Relaxed structures from a DFT study of these cases:
- tricarbonyl(1,3-cyclohexadiene)ruthenium adsorbed on a full inhibitor layer of trimethoxy(propyl)silane (bound by Si(nPr)(OMe)3 → SiC5H13O2* + CH3O*; 1.7 per nm²) on bare TiN(100)
- the reaction Ru(chd)(CO)3 → Ru(chd)(CO)2* + CO* (Ru(chd)(CO)3 = tricarbonyl(1,3-cyclohexadiene)ruthenium) at a full inhibitor layer of trimethoxy(propyl)silane (bound by Si(nPr)(OMe)3 → SiC5H13O2* + CH3O*; 1.7 per nm²) on bare TiN(100)
- the reaction [CH3O]* + Ru(chd)(CO)3 → [CH3O]Ru(chd)(CO)2* + CO (Ru(chd)(CO)3 = tricarbonyl(1,3-cyclohexadiene)ruthenium) at a full inhibitor layer of trimethoxy(propyl)silane (bound by Si(nPr)(OMe)3 → SiC5H13O2* + CH3O*; 1.7 per nm²) on bare TiN(100)
- tricarbonyl(1,3-cyclohexadiene)ruthenium adsorbed on a full inhibitor layer of trimethoxy(propyl)silane (bound by Si(nPr)(OMe)3 → SiC5H13O2* + CH3O*; 1.7 per nm²), less one molecule per cell, on bare TiN(100)
- the reaction Ru(chd)(CO)3 → Ru(chd)(CO)2* + CO* (Ru(chd)(CO)3 = tricarbonyl(1,3-cyclohexadiene)ruthenium) at a full inhibitor layer of trimethoxy(propyl)silane (bound by Si(nPr)(OMe)3 → SiC5H13O2* + CH3O*; 1.7 per nm²), less one molecule per cell, on bare TiN(100)
- the reaction [CH3O]* + Ru(chd)(CO)3 → [CH3O]Ru(chd)(CO)2* + CO (Ru(chd)(CO)3 = tricarbonyl(1,3-cyclohexadiene)ruthenium) at a full inhibitor layer of trimethoxy(propyl)silane (bound by Si(nPr)(OMe)3 → SiC5H13O2* + CH3O*; 1.7 per nm²), less one molecule per cell, on bare TiN(100)

They can include metastable forms and reference structures, such as a clean host or a free molecule. Learned potentials proposed many of the starting structures, and made any amorphous part.

A slab (C21H40N80O9RuSi2Ti80, net moment 0.8 μB), relaxed in r2SCAN+rVV10 with the first 80 atoms held:
233
Lattice="13.3585 0 0 0 13.3585 0 0 0 27.5" pbc="T T F"
N 0 0 6
N 6.679 0 6
Ti 4.676 0.668 6
Ti 11.355 0.668 6
N 2.672 1.336 6
N 9.351 1.336 6
Ti 0.668 2.004 6
Ti 7.347 2.004 6
N 5.343 2.672 6
N 12.023 2.672 6
Ti 3.34 3.34 6
Ti 10.019 3.34 6
N 1.336 4.008 6
N 8.015 4.008 6
Ti 6.011 4.676 6
Ti 12.691 4.676 6
N 4.008 5.343 6
N 10.687 5.343 6
Ti 2.004 6.011 6
Ti 8.683 6.011 6
N 0 6.679 6
N 6.679 6.679 6
Ti 4.676 7.347 6
Ti 11.355 7.347 6
N 2.672 8.015 6
N 9.351 8.015 6
Ti 0.668 8.683 6
Ti 7.347 8.683 6
N 5.343 9.351 6
N 12.023 9.351 6
Ti 3.34 10.019 6
Ti 10.019 10.019 6
N 1.336 10.687 6
N 8.015 10.687 6
Ti 6.011 11.355 6
Ti 12.691 11.355 6
N 4.008 12.023 6
N 10.687 12.023 6
Ti 2.004 12.691 6
Ti 8.683 12.691 6
Ti 0 0 8.112
Ti 6.679 0 8.112
N 4.676 0.668 8.112
N 11.355 0.668 8.112
Ti 2.672 1.336 8.112
Ti 9.351 1.336 8.112
N 0.668 2.004 8.112
N 7.347 2.004 8.112
Ti 5.343 2.672 8.112
Ti 12.023 2.672 8.112
N 3.34 3.34 8.112
N 10.019 3.34 8.112
Ti 1.336 4.008 8.112
Ti 8.015 4.008 8.112
N 6.011 4.676 8.112
N 12.691 4.676 8.112
Ti 4.008 5.343 8.112
Ti 10.687 5.343 8.112
N 2.004 6.011 8.112
N 8.683 6.011 8.112
Ti 0 6.679 8.112
Ti 6.679 6.679 8.112
N 4.676 7.347 8.112
N 11.355 7.347 8.112
Ti 2.672 8.015 8.112
Ti 9.351 8.015 8.112
N 0.668 8.683 8.112
N 7.347 8.683 8.112
Ti 5.343 9.351 8.112
Ti 12.023 9.351 8.112
N 3.34 10.019 8.112
N 10.019 10.019 8.112
Ti 1.336 10.687 8.112
Ti 8.015 10.687 8.112
N 6.011 11.355 8.112
N 12.691 11.355 8.112
Ti 4.008 12.023 8.112
Ti 10.687 12.023 8.112
N 2.004 12.691 8.112
N 8.683 12.691 8.112
Ti 11.341 0.642 10.204
Ti 4.682 0.664 10.242
N 2.669 1.34 10.237
N 9.343 1.337 10.232
Ti 0.662 2 10.202
Ti 7.333 1.997 10.211
N 5.343 2.669 10.24
N 12.028 2.668 10.233
Ti 10.023 3.335 10.227
Ti 3.361 3.357 10.22
N 1.338 4.006 10.233
N 8.005 4.002 10.237
Ti 5.982 4.674 10.213
Ti 12.694 4.703 10.223
N 10.692 5.352 10.238
Ti 2.017 6.018 10.215
Ti 8.689 6.01 10.229
N 0.006 6.68 10.236
N 6.674 6.681 10.233
Ti 4.655 7.324 10.211
Ti 11.362 7.356 10.178
N 2.671 8.021 10.236
N 9.359 8.022 10.243
Ti 0.657 8.668 10.242
Ti 7.351 8.686 10.212
N 5.344 9.348 10.238
N 12.025 9.349 10.246
Ti 3.348 10.018 10.22
Ti 10.045 10.037 10.22
N 1.333 10.684 10.238
N 8.013 10.688 10.24
Ti 5.992 11.384 10.245
Ti 12.663 11.351 10.222
N 4.005 12.021 10.248
Ti 2.025 12.681 10.213
Ti 8.696 12.689 10.222
N 0.004 13.354 10.233
N 6.685 0.002 10.257
N 4.003 5.344 10.262
N 10.684 12.023 10.262
Ti 2.644 1.309 12.219
Ti 9.451 1.323 12.221
Ti 12.049 2.687 12.218
Ti 1.35 3.981 12.217
Ti 8.045 4.1 12.214
Ti 10.665 5.262 12.223
Ti 6.658 6.678 12.217
Ti 9.254 8.021 12.233
Ti 5.365 9.37 12.229
Ti 1.362 10.687 12.216
Ti 8.039 10.678 12.226
Ti 13.34 13.348 12.221
Ti 5.217 2.736 12.278
N 6.022 4.686 12.325
Ti 0.118 6.628 12.274
N 4.686 7.362 12.333
Ti 2.683 8.027 12.275
N 0.666 8.695 12.341
Ti 12.045 9.48 12.293
N 3.335 10.012 12.346
N 10.009 10.008 12.343
Ti 3.978 12.024 12.342
N 8.68 12.696 12.33
Ti 6.639 13.226 12.301
N 4.666 0.677 12.353
N 11.369 0.684 12.354
N 0.666 1.997 12.381
N 3.314 3.328 12.367
N 10.025 3.336 12.394
N 12.695 4.666 12.38
N 2.005 6.004 12.355
N 8.676 6.015 12.399
N 7.343 8.679 12.377
N 6.017 11.331 12.399
N 12.708 11.365 12.368
N 1.984 12.695 12.357
Ti 3.987 5.376 12.524
Ti 10.667 12.031 12.527
N 7.381 2.031 12.651
N 11.304 7.312 12.727
Si 7.057 1.916 14.312
O 4.092 5.397 14.399
Si 11.73 7.458 14.364
O 10.609 12.02 14.405
O 5.582 2.671 14.479
O 13.255 6.789 14.491
O 11.932 9.106 14.509
O 3.897 12.027 14.5
O 6.831 0.292 14.562
H 9.757 1.151 14.582
O 2.651 8.002 14.552
H 8.743 7.283 14.796
H 8.63 11.595 14.812
H 5.507 6.83 14.875
H 11.046 3.249 15.017
H 8.604 3.599 15.087
H 4.097 1.442 15.248
H 13.281 4.838 15.206
H 5.978 5.139 15.193
H 1.48 5.72 15.208
C 5.13 5.843 15.204
H 9.787 10.31 15.208
C 9.648 11.399 15.19
H 3.825 3.217 15.341
C 3.194 8.712 15.303
H 0.419 9.564 15.345
H 12.532 10.86 15.35
C 4.556 2.416 15.444
C 0.407 5.802 15.39
C 9.607 1.722 15.513
C 8.343 2.599 15.466
H 10.58 5.663 15.524
O 6.83 9.435 15.504
C 12.718 9.795 15.487
C 3.758 11.525 15.576
C 10.644 6.749 15.693
H 6.637 11.952 15.684
H 11.749 1.835 15.825
C 10.882 2.499 15.799
C 9.235 7.345 15.777
C 6.609 13.026 15.83
C 5.766 9.609 15.928
H 9.297 8.41 16.014
H 4.797 5.966 16.244
H 9.686 11.768 16.227
H 5.633 13.299 16.231
H 9.474 0.933 16.258
H 0.233 6.11 16.424
H 4.978 2.429 16.453
H 7.948 2.768 16.475
H 12.411 9.494 16.493
Ru 3.998 9.806 16.55
H 7.397 13.315 16.53
H 8.249 5.581 16.559
H 11.151 6.856 16.663
H 10.82 3.025 16.756
C 8.356 6.641 16.802
H 7.358 7.082 16.833
H 1.011 8.307 17.42
H 1.427 10.769 17.53
H 8.792 6.711 17.802
H 2.705 6.817 17.861
C 2.175 10.049 17.852
C 1.643 8.682 18.229
H 4.987 7.653 18.34
C 4.139 8.33 18.32
C 2.785 7.691 18.514
C 3.308 10.582 18.537
H 3.428 11.64 18.735
C 4.37 9.666 18.75
H 0.994 8.776 19.11
H 5.324 9.998 19.142
H 2.704 7.312 19.542

A slab (C21H40N80O9RuSi2Ti80), relaxed in r2SCAN+rVV10 with the first 80 atoms held:
233
Lattice="13.3585 0 0 0 13.3585 0 0 0 27.5" pbc="T T F"
N 0 0 6
N 6.679 0 6
Ti 4.676 0.668 6
Ti 11.355 0.668 6
N 2.672 1.336 6
N 9.351 1.336 6
Ti 0.668 2.004 6
Ti 7.347 2.004 6
N 5.343 2.672 6
N 12.023 2.672 6
Ti 3.34 3.34 6
Ti 10.019 3.34 6
N 1.336 4.008 6
N 8.015 4.008 6
Ti 6.011 4.676 6
Ti 12.691 4.676 6
N 4.008 5.343 6
N 10.687 5.343 6
Ti 2.004 6.011 6
Ti 8.683 6.011 6
N 0 6.679 6
N 6.679 6.679 6
Ti 4.676 7.347 6
Ti 11.355 7.347 6
N 2.672 8.015 6
N 9.351 8.015 6
Ti 0.668 8.683 6
Ti 7.347 8.683 6
N 5.343 9.351 6
N 12.023 9.351 6
Ti 3.34 10.019 6
Ti 10.019 10.019 6
N 1.336 10.687 6
N 8.015 10.687 6
Ti 6.011 11.355 6
Ti 12.691 11.355 6
N 4.008 12.023 6
N 10.687 12.023 6
Ti 2.004 12.691 6
Ti 8.683 12.691 6
Ti 0 0 8.112
Ti 6.679 0 8.112
N 4.676 0.668 8.112
N 11.355 0.668 8.112
Ti 2.672 1.336 8.112
Ti 9.351 1.336 8.112
N 0.668 2.004 8.112
N 7.347 2.004 8.112
Ti 5.343 2.672 8.112
Ti 12.023 2.672 8.112
N 3.34 3.34 8.112
N 10.019 3.34 8.112
Ti 1.336 4.008 8.112
Ti 8.015 4.008 8.112
N 6.011 4.676 8.112
N 12.691 4.676 8.112
Ti 4.008 5.343 8.112
Ti 10.687 5.343 8.112
N 2.004 6.011 8.112
N 8.683 6.011 8.112
Ti 0 6.679 8.112
Ti 6.679 6.679 8.112
N 4.676 7.347 8.112
N 11.355 7.347 8.112
Ti 2.672 8.015 8.112
Ti 9.351 8.015 8.112
N 0.668 8.683 8.112
N 7.347 8.683 8.112
Ti 5.343 9.351 8.112
Ti 12.023 9.351 8.112
N 3.34 10.019 8.112
N 10.019 10.019 8.112
Ti 1.336 10.687 8.112
Ti 8.015 10.687 8.112
N 6.011 11.355 8.112
N 12.691 11.355 8.112
Ti 4.008 12.023 8.112
Ti 10.687 12.023 8.112
N 2.004 12.691 8.112
N 8.683 12.691 8.112
N 0.004 0.001 10.21
N 6.683 0.001 10.232
Ti 11.38 0.643 10.231
Ti 4.672 0.682 10.239
N 9.354 1.335 10.228
Ti 0.659 1.99 10.245
Ti 7.33 1.997 10.213
N 12.03 2.668 10.247
Ti 3.342 3.347 10.239
Ti 10.034 3.332 10.217
N 8.005 4.001 10.236
Ti 5.972 4.673 10.214
Ti 12.705 4.68 10.227
N 10.694 5.348 10.237
Ti 2.015 6.004 10.216
Ti 8.683 6.011 10.229
N 0.006 6.674 10.239
N 6.675 6.678 10.228
Ti 4.669 7.32 10.196
Ti 11.362 7.349 10.175
N 2.67 8.018 10.23
N 9.361 8.019 10.244
Ti 0.642 8.675 10.231
Ti 7.353 8.681 10.213
N 5.345 9.347 10.231
N 12.023 9.352 10.249
Ti 3.344 10.018 10.206
Ti 10.05 10.032 10.219
N 1.332 10.69 10.243
N 8.021 10.683 10.231
Ti 6.014 11.375 10.221
Ti 12.673 11.373 10.248
N 3.998 12.027 10.232
Ti 1.981 12.714 10.234
Ti 8.7 12.689 10.212
N 2.667 1.343 10.258
N 5.338 2.673 10.256
N 1.336 4.001 10.266
N 4 5.341 10.267
N 10.687 12.025 10.266
Ti 9.449 1.321 12.205
Ti 8.044 4.1 12.21
Ti 10.663 5.265 12.22
Ti 6.662 6.676 12.214
Ti 2.69 8.039 12.21
Ti 9.255 8.017 12.235
Ti 5.361 9.368 12.218
Ti 1.373 10.681 12.222
Ti 8.033 10.675 12.214
Ti 3.986 12.012 12.217
N 4.677 0.658 12.35
N 11.335 0.676 12.336
Ti 2.664 1.3 12.325
N 0.669 2.01 12.334
Ti 5.227 2.742 12.297
Ti 12.029 2.706 12.311
Ti 1.351 3.976 12.308
N 6.02 4.687 12.326
N 12.687 4.678 12.34
Ti 0.12 6.623 12.277
N 4.68 7.373 12.313
Ti 12.044 9.481 12.297
N 10.005 10.008 12.337
N 8.673 12.694 12.316
Ti 6.634 13.219 12.267
Ti 13.332 13.343 12.334
N 10.003 3.341 12.358
N 3.333 3.351 12.372
N 2.013 6.025 12.365
N 8.675 6.015 12.401
N 0.678 8.692 12.352
N 7.341 8.679 12.397
N 3.343 10.013 12.389
N 6.004 11.331 12.395
N 12.695 11.341 12.372
N 2.025 12.672 12.361
Ti 3.986 5.393 12.542
Ti 10.64 12.026 12.546
N 7.379 2.008 12.598
N 11.312 7.311 12.731
Si 7.155 1.803 14.271
O 4.16 5.567 14.405
O 13.268 6.789 14.447
Si 11.748 7.469 14.365
O 10.502 12.009 14.413
O 6.758 0.184 14.464
O 2.672 1.42 14.539
O 11.929 2.764 14.495
O 11.895 9.118 14.529
C 13.292 13.253 14.493
O 5.78 2.673 14.552
H 6.174 5.801 14.816
H 9.494 1.721 14.851
H 8.791 7.378 14.881
H 1.515 8.023 14.864
H 5.174 7.272 14.975
H 9.41 10.372 15.034
H 8.523 11.923 14.99
H 4.776 0.05 15.081
C 2.062 2.27 15.118
C 12.874 3.126 15.129
C 5.175 6.178 15.118
C 9.499 11.459 15.203
H 5.767 11.928 15.225
C 8.621 2.187 15.341
H 8.843 3.263 15.297
H 1.696 6.289 15.306
C 1.014 7.141 15.281
C 5.76 13.012 15.344
H 10.613 5.627 15.414
H 0.185 9.93 15.494
H 4.313 3.633 15.603
C 12.459 9.864 15.613
H 12.027 10.861 15.579
O 13.262 13.121 15.623
C 10.691 6.694 15.676
C 5.161 2.986 15.808
C 9.297 7.302 15.855
Ru 1.03 3.415 16.103
H 5.076 5.982 16.195
H 9.39 8.326 16.229
H 4.817 2.074 16.295
H 0.666 7.371 16.289
H 9.716 11.614 16.27
H 8.264 5.477 16.393
H 6.001 13.263 16.38
H 5.878 3.504 16.451
H 11.236 6.703 16.63
H 12.227 9.38 16.565
H 8.357 0.634 16.816
C 8.601 1.701 16.796
C 8.418 6.484 16.792
H 10.735 1.379 16.944
H 7.437 6.943 16.928
H 3.314 4.878 17.309
H 7.81 2.212 17.355
C 9.949 1.924 17.472
H 10.22 2.983 17.454
C 2.52 4.205 17.626
H 1.051 5.853 17.75
C 1.241 4.792 17.844
H 8.885 6.382 17.775
H 13.094 1.77 18.022
C 0.549 2.489 18.02
C 0.186 3.875 18.083
H 2.134 1.077 18.188
H 3.864 2.615 18.183
H 12.516 4.208 18.168
H 9.938 1.593 18.512
C 2.94 3.07 18.546
C 1.83 2.012 18.667
H 3.174 3.481 19.537
H 1.65 1.772 19.725

A slab (C21H40N80O9RuSi2Ti80), relaxed in r2SCAN+rVV10 with the first 80 atoms held:
233
Lattice="13.3585 0 0 0 13.3585 0 0 0 27.5" pbc="T T F"
N 0 0 6
N 6.679 0 6
Ti 4.676 0.668 6
Ti 11.355 0.668 6
N 2.672 1.336 6
N 9.351 1.336 6
Ti 0.668 2.004 6
Ti 7.347 2.004 6
N 5.343 2.672 6
N 12.023 2.672 6
Ti 3.34 3.34 6
Ti 10.019 3.34 6
N 1.336 4.008 6
N 8.015 4.008 6
Ti 6.011 4.676 6
Ti 12.691 4.676 6
N 4.008 5.343 6
N 10.687 5.343 6
Ti 2.004 6.011 6
Ti 8.683 6.011 6
N 0 6.679 6
N 6.679 6.679 6
Ti 4.676 7.347 6
Ti 11.355 7.347 6
N 2.672 8.015 6
N 9.351 8.015 6
Ti 0.668 8.683 6
Ti 7.347 8.683 6
N 5.343 9.351 6
N 12.023 9.351 6
Ti 3.34 10.019 6
Ti 10.019 10.019 6
N 1.336 10.687 6
N 8.015 10.687 6
Ti 6.011 11.355 6
Ti 12.691 11.355 6
N 4.008 12.023 6
N 10.687 12.023 6
Ti 2.004 12.691 6
Ti 8.683 12.691 6
Ti 0 0 8.112
Ti 6.679 0 8.112
N 4.676 0.668 8.112
N 11.355 0.668 8.112
Ti 2.672 1.336 8.112
Ti 9.351 1.336 8.112
N 0.668 2.004 8.112
N 7.347 2.004 8.112
Ti 5.343 2.672 8.112
Ti 12.023 2.672 8.112
N 3.34 3.34 8.112
N 10.019 3.34 8.112
Ti 1.336 4.008 8.112
Ti 8.015 4.008 8.112
N 6.011 4.676 8.112
N 12.691 4.676 8.112
Ti 4.008 5.343 8.112
Ti 10.687 5.343 8.112
N 2.004 6.011 8.112
N 8.683 6.011 8.112
Ti 0 6.679 8.112
Ti 6.679 6.679 8.112
N 4.676 7.347 8.112
N 11.355 7.347 8.112
Ti 2.672 8.015 8.112
Ti 9.351 8.015 8.112
N 0.668 8.683 8.112
N 7.347 8.683 8.112
Ti 5.343 9.351 8.112
Ti 12.023 9.351 8.112
N 3.34 10.019 8.112
N 10.019 10.019 8.112
Ti 1.336 10.687 8.112
Ti 8.015 10.687 8.112
N 6.011 11.355 8.112
N 12.691 11.355 8.112
Ti 4.008 12.023 8.112
Ti 10.687 12.023 8.112
N 2.004 12.691 8.112
N 8.683 12.691 8.112
N 0.003 0.002 10.209
N 6.683 0.002 10.232
Ti 11.38 0.643 10.23
Ti 4.673 0.683 10.238
N 9.353 1.336 10.234
Ti 0.66 1.991 10.245
Ti 7.33 1.997 10.189
N 12.029 2.668 10.247
Ti 3.344 3.347 10.242
Ti 10.033 3.334 10.218
N 8.005 3.998 10.242
Ti 5.973 4.67 10.217
Ti 12.705 4.68 10.227
N 10.694 5.349 10.238
Ti 2.015 6.004 10.218
Ti 8.683 6.009 10.231
N 0.005 6.674 10.243
N 6.675 6.677 10.229
Ti 4.669 7.318 10.197
Ti 11.36 7.347 10.169
N 2.67 8.017 10.231
N 9.362 8.018 10.242
Ti 0.643 8.674 10.23
Ti 7.353 8.681 10.214
N 5.345 9.346 10.231
N 12.023 9.352 10.243
Ti 3.345 10.017 10.205
Ti 10.049 10.032 10.217
N 1.332 10.69 10.241
N 8.021 10.683 10.23
Ti 6.015 11.375 10.22
Ti 12.673 11.374 10.245
N 3.998 12.027 10.231
Ti 1.98 12.715 10.233
Ti 8.699 12.688 10.212
N 2.668 1.344 10.258
N 5.34 2.671 10.26
N 1.338 4.001 10.265
N 4 5.34 10.269
N 10.686 12.025 10.265
Ti 9.447 1.32 12.209
Ti 8.045 4.094 12.22
Ti 10.663 5.267 12.222
Ti 6.663 6.673 12.215
Ti 2.69 8.037 12.212
Ti 9.253 8.015 12.236
Ti 5.362 9.367 12.217
Ti 1.374 10.681 12.219
Ti 8.035 10.675 12.214
Ti 3.985 12.011 12.215
N 4.676 0.657 12.347
N 11.333 0.678 12.337
Ti 2.663 1.298 12.324
N 0.669 2.011 12.333
Ti 5.226 2.74 12.307
Ti 12.027 2.707 12.309
Ti 1.353 3.977 12.306
N 6.02 4.683 12.329
N 12.687 4.679 12.34
Ti 0.119 6.622 12.283
N 4.68 7.372 12.315
Ti 12.046 9.487 12.288
N 10.006 10.008 12.33
N 8.673 12.694 12.317
Ti 6.632 13.214 12.268
Ti 13.332 13.344 12.331
N 3.334 3.349 12.376
N 10.006 3.342 12.361
N 2.012 6.025 12.372
N 8.675 6.013 12.403
N 0.679 8.692 12.351
N 7.339 8.679 12.395
N 3.343 10.013 12.387
N 6.003 11.329 12.392
N 12.696 11.343 12.368
N 2.024 12.671 12.361
Ti 3.99 5.393 12.549
Ti 10.642 12.028 12.54
N 7.401 2.011 12.663
N 11.307 7.319 12.732
Si 7.114 1.768 14.318
O 6.703 0.144 14.435
O 4.178 5.561 14.41
Si 11.737 7.518 14.363
O 10.504 11.986 14.409
O 2.645 1.398 14.542
O 11.919 2.775 14.5
O 13.23 6.785 14.47
O 11.954 9.163 14.491
C 13.28 13.261 14.49
O 5.742 2.658 14.56
H 8.909 10.705 14.744
H 6.197 5.731 14.829
H 8.77 7.658 14.774
H 1.46 8.037 14.905
H 9.366 3.884 15.024
H 5.248 7.238 14.959
C 2.04 2.247 15.125
C 12.875 3.146 15.112
C 5.211 6.147 15.12
H 4.755 13.262 15.109
C 9.445 11.565 15.196
H 5.832 11.84 15.235
H 9.301 1.443 15.338
H 1.659 6.303 15.338
C 0.967 7.147 15.313
H 0.271 10.089 15.282
C 5.768 12.923 15.345
H 8.71 12.364 15.351
H 10.393 5.862 15.519
C 12.58 9.913 15.535
C 8.418 2.043 15.605
H 4.292 3.633 15.615
H 12.063 10.865 15.615
O 13.238 13.134 15.62
C 10.594 6.926 15.692
C 9.284 7.721 15.747
C 5.082 2.915 15.808
C 8.84 3.483 15.9
H 9.508 8.78 15.899
H 7.953 4.11 16.044
Ru 1.024 3.416 16.101
H 4.649 1.996 16.203
H 5.099 5.975 16.2
H 9.798 11.228 16.183
H 0.609 7.365 16.321
H 6.022 13.199 16.372
H 8.036 1.576 16.526
H 5.799 3.324 16.526
H 12.53 9.365 16.48
H 8.037 6.198 16.655
H 11.106 6.97 16.663
C 8.319 7.239 16.822
H 7.406 7.837 16.83
H 10.655 2.989 16.967
C 9.74 3.565 17.126
H 10.024 4.593 17.357
H 3.386 4.682 17.385
C 2.529 4.078 17.671
H 1.216 5.851 17.755
H 8.776 7.305 17.813
C 1.302 4.777 17.856
H 12.891 1.899 17.979
C 0.405 2.546 18.003
H 9.232 3.155 18.003
C 0.161 3.962 18.051
H 12.524 4.387 18.107
H 3.685 2.341 18.187
H 1.822 0.984 18.298
C 2.829 2.897 18.576
C 1.607 1.972 18.715
H 3.133 3.268 19.565
H 1.371 1.813 19.777

A slab (C21H40N80O9RuSi2Ti80), relaxed in r2SCAN+rVV10 with the first 80 atoms held:
233
Lattice="13.3585 0 0 0 13.3585 0 0 0 27.5" pbc="T T F"
N 0 0 6
N 6.679 0 6
Ti 4.676 0.668 6
Ti 11.355 0.668 6
N 2.672 1.336 6
N 9.351 1.336 6
Ti 0.668 2.004 6
Ti 7.347 2.004 6
N 5.343 2.672 6
N 12.023 2.672 6
Ti 3.34 3.34 6
Ti 10.019 3.34 6
N 1.336 4.008 6
N 8.015 4.008 6
Ti 6.011 4.676 6
Ti 12.691 4.676 6
N 4.008 5.343 6
N 10.687 5.343 6
Ti 2.004 6.011 6
Ti 8.683 6.011 6
N 0 6.679 6
N 6.679 6.679 6
Ti 4.676 7.347 6
Ti 11.355 7.347 6
N 2.672 8.015 6
N 9.351 8.015 6
Ti 0.668 8.683 6
Ti 7.347 8.683 6
N 5.343 9.351 6
N 12.023 9.351 6
Ti 3.34 10.019 6
Ti 10.019 10.019 6
N 1.336 10.687 6
N 8.015 10.687 6
Ti 6.011 11.355 6
Ti 12.691 11.355 6
N 4.008 12.023 6
N 10.687 12.023 6
Ti 2.004 12.691 6
Ti 8.683 12.691 6
Ti 0 0 8.112
Ti 6.679 0 8.112
N 4.676 0.668 8.112
N 11.355 0.668 8.112
Ti 2.672 1.336 8.112
Ti 9.351 1.336 8.112
N 0.668 2.004 8.112
N 7.347 2.004 8.112
Ti 5.343 2.672 8.112
Ti 12.023 2.672 8.112
N 3.34 3.34 8.112
N 10.019 3.34 8.112
Ti 1.336 4.008 8.112
Ti 8.015 4.008 8.112
N 6.011 4.676 8.112
N 12.691 4.676 8.112
Ti 4.008 5.343 8.112
Ti 10.687 5.343 8.112
N 2.004 6.011 8.112
N 8.683 6.011 8.112
Ti 0 6.679 8.112
Ti 6.679 6.679 8.112
N 4.676 7.347 8.112
N 11.355 7.347 8.112
Ti 2.672 8.015 8.112
Ti 9.351 8.015 8.112
N 0.668 8.683 8.112
N 7.347 8.683 8.112
Ti 5.343 9.351 8.112
Ti 12.023 9.351 8.112
N 3.34 10.019 8.112
N 10.019 10.019 8.112
Ti 1.336 10.687 8.112
Ti 8.015 10.687 8.112
N 6.011 11.355 8.112
N 12.691 11.355 8.112
Ti 4.008 12.023 8.112
Ti 10.687 12.023 8.112
N 2.004 12.691 8.112
N 8.683 12.691 8.112
Ti 11.342 0.641 10.206
Ti 4.683 0.668 10.243
N 2.669 1.341 10.237
N 9.344 1.336 10.233
Ti 0.662 2.004 10.203
Ti 7.335 1.998 10.201
N 5.344 2.669 10.238
N 12.028 2.669 10.235
Ti 10.023 3.334 10.228
Ti 3.361 3.358 10.222
N 1.338 4.005 10.234
N 8.006 4.001 10.238
Ti 5.98 4.672 10.218
Ti 12.694 4.704 10.225
N 10.692 5.352 10.24
Ti 2.016 6.007 10.217
Ti 8.688 6.01 10.23
N 0.006 6.68 10.235
N 6.678 6.679 10.23
Ti 4.669 7.32 10.203
Ti 11.363 7.354 10.164
N 2.672 8.02 10.231
N 9.359 8.021 10.247
Ti 0.643 8.672 10.237
Ti 7.346 8.686 10.218
N 5.345 9.347 10.229
N 12.021 9.348 10.248
Ti 3.355 10.026 10.217
Ti 10.049 10.034 10.222
N 1.332 10.684 10.239
N 8.015 10.686 10.239
Ti 12.663 11.351 10.223
N 4.005 12.025 10.232
Ti 2.015 12.684 10.214
Ti 8.695 12.69 10.221
N 0.001 13.356 10.235
N 6.686 0.001 10.254
N 4.003 5.343 10.266
Ti 5.998 11.377 10.25
N 10.683 12.022 10.265
Ti 2.642 1.313 12.216
Ti 9.452 1.322 12.222
Ti 12.049 2.688 12.22
Ti 1.352 3.984 12.22
Ti 8.047 4.097 12.216
Ti 10.666 5.261 12.226
Ti 6.664 6.671 12.213
Ti 2.683 8.03 12.21
Ti 9.255 8.02 12.236
Ti 5.358 9.366 12.231
Ti 1.36 10.685 12.216
Ti 8.039 10.678 12.224
Ti 13.339 13.347 12.224
Ti 5.216 2.735 12.276
N 6.022 4.682 12.335
Ti 0.126 6.632 12.274
N 4.678 7.36 12.321
Ti 12.046 9.479 12.296
N 10.01 10.004 12.345
Ti 3.977 12.033 12.276
N 8.678 12.695 12.332
Ti 6.641 13.222 12.294
N 4.665 0.675 12.356
N 11.368 0.682 12.361
N 0.666 1.999 12.383
N 3.316 3.331 12.373
N 10.025 3.335 12.398
N 12.698 4.669 12.385
N 2.013 6.017 12.379
N 8.678 6.013 12.401
N 0.676 8.694 12.359
N 7.343 8.678 12.403
N 3.329 10.011 12.369
N 6.011 11.334 12.413
N 12.708 11.363 12.373
N 1.986 12.696 12.37
Ti 3.99 5.384 12.528
Ti 10.663 12.027 12.52
N 7.381 2.026 12.663
N 11.299 7.3 12.759
Si 7.052 1.907 14.316
O 4.099 5.43 14.44
Si 11.746 7.448 14.383
O 10.587 11.993 14.414
O 5.564 2.641 14.485
O 13.294 6.815 14.509
O 11.928 9.099 14.527
H 4.812 9.792 14.453
O 6.828 0.281 14.579
H 9.746 1.149 14.606
O 3.87 12.114 14.596
H 5.044 8.054 14.651
H 6.011 6.194 14.764
H 8.607 11.542 14.789
H 8.761 6.833 14.921
H 11.022 3.253 15.03
H 8.577 3.597 15.12
H 4.07 1.393 15.19
H 13.322 4.841 15.163
H 1.516 5.722 15.202
C 4.922 8.991 15.198
H 9.777 10.259 15.181
C 9.628 11.35 15.174
H 3.776 3.158 15.299
C 5.18 5.655 15.27
C 4.517 2.367 15.413
C 0.441 5.802 15.38
H 2.74 8.698 15.414
H 0.402 9.6 15.354
H 12.469 10.843 15.427
C 9.593 1.721 15.535
C 8.322 2.591 15.488
C 12.693 9.78 15.519
H 5.624 4.722 15.643
H 6.81 9.97 15.597
H 10.836 5.616 15.673
C 3.733 11.722 15.676
H 6.455 11.97 15.691
H 11.735 1.849 15.845
C 10.863 2.508 15.817
C 10.746 6.709 15.765
C 9.265 7.085 15.863
C 6.647 13.026 15.851
H 9.164 8.168 15.988
C 3.634 8.93 15.989
H 4.894 6.265 16.143
C 6.115 9.29 16.095
H 9.647 11.702 16.219
H 9.469 0.935 16.286
H 6.682 8.372 16.283
H 5.794 0.101 16.379
H 4.904 2.37 16.437
H 0.255 6.074 16.422
H 7.917 2.744 16.495
H 12.416 9.432 16.518
H 7.547 13.138 16.46
H 11.251 6.953 16.712
H 10.798 3.038 16.771
H 8.675 5.278 16.898
C 8.576 6.36 17.014
H 7.509 6.588 17.065
Ru 3.603 10.761 17.307
C 3.63 8.553 17.363
C 5.643 9.854 17.421
C 1.731 10.964 17.681
H 2.799 8.023 17.812
O 0.626 11.117 17.946
H 9.026 6.632 17.972
H 6.393 10.372 18.012
C 4.687 9.07 18.156
C 4.067 12.089 18.592
H 4.72 8.913 19.227
O 4.413 12.903 19.323
